Mo$_{2}$MnB$_{2}$ [P4/mbm]
functional: r²SCAN
elastic shear modulus: 191 GPa
Young's modulus: 467 GPa

La$_{2}$Y$_{2}$O$_{5}$ [R$\bar{3}$m]
functional: r²SCAN
elastic shear modulus: 56 GPa
Young's modulus: 148 GPa